Calculated properties

Q: What does PBEsol give for NbNiB (space group P-62m)?
A: The cell parameter a is 5.859 Å, the cell parameter along the c axis is 3.281 Å, the mass per unit volume is 8.295 g/cc and the nearest-neighbor distance averaged over all atoms is 2.274 Å.